compound, symmetry, method, surface energy [J/m^2]
(2-1-13) Mo3S3Br surface, R-3, r2SCAN meta-GGA, 0.44